CrTaO4 (Imma) by r2SCAN+U → volume 11 Å^3/atom
Mg3H4O (P-3m1) by HSE06 → calculated E_gap 5.5 eV